Computed values

atomic H adsorbed on Ni-terminated δ-Ni2Si(100) (axes b < a < c) precovered with 7.6 H per nm², in-plane cell area 1.05 nm² / rev-vdW-DF2 / minimum adsorbate–surface H–Ni distance 1.58 angstrom / minimum adsorbate–surface H–Si distance 1.70 angstrom